Calculated properties

When Fe1 Si1 V2 (Ama2) is calculated with r2SCAN, the density is 6.40 g/cm³ and the states at Fermi level is 0.72 per eV per atom.